Calculated properties

r2SCAN run on Y4ZrN5 (space group I4/m), (100) surface, ending in half a plane of YN over Y finished: WF = 1.59 eV